At the DFT (r2SCAN) level, PtW [Pmma, #51] shows a net magnetic moment μ of 0.00 Bohr magnetons per atom.